HISS gives a vacant O site with 2 N occupying 2 adjacent O sites, near the amorphous HfO2/amorphous SiO2 interface (1.2 Å into the amorphous HfO2 from interface 1) (remark: one site in one model; involves a charge at which two N have bonded as N2 or its anion; the defect moves or rebonds away from this site; a nearby site is lower; a lower state of another sort isn't counted; an unsure charge correction; the same calculation in HSE06 missed its lab check) a transition level above valence band of amorphous HfO2 (+5/0) of 3.00 eV.
TASK gives near-interfacial V_O in an amorphous HfO2/Al2O3 bilayer, both layers amorphous (0.1 Å into the amorphous Al2O3 from interface 1, at a site bonded to 1 Al + 2 Hf) (remark: one site in one model; one charge is only metastable; the glass itself may hold the carrier; the defect moves or rebonds away from this site; a nearby site is lower; a lower state of another sort isn't counted; a lower structure may be missing; the same calculation in HSE06 missed its lab check) a transition level above valence band of amorphous HfO2 (+2/+1) of 5.95 eV.
hybrid DFT (HSE06) gives In interstitial near the amorphous HfO2/amorphous InGaZn4O7 interface (6.0 Å into the amorphous HfO2 from interface 1, bonded to 6 O at charge +3, bonded to 1 Hf + 3 O at charge +1) (remark: one site in one model; one charge is only metastable; not converged with the cell's size; this method missed its lab check) a transition level above valence band of amorphous HfO2 (+2/+1) of 3.22 eV and a transition level below conduction band of amorphous HfO2 (+2/+1) of 2.33 eV.